First-principles data

Formula & System & Functional & Remark & Minimum adsorbate–surface Ni–Si distance [angstrom] & Shortest Ni(adsorbate)–Ni(surface) bond length [angstrom] & Minimum adsorbate–surface Cl–Ni distance [angstrom] & Minimum adsorbate–surface Cl–Si distance [angstrom] & Longest intra-adsorbate Ni-Cl bond length [angstrom] \\
\hline
NiCl2/NiSi(111) adsorption system (Ni/Si-terminated, 3.5 N(CH3)2/nm² preadsorbed) & slab cell with a surface area of 1.16 nm² & rev-vdW-DF2 & the layer rearranges into a higher form than its reference, and a lower one may exist; it may split as it lands & 2.26 & 2.53 & 2.51 & 2.16 & 2.56 \\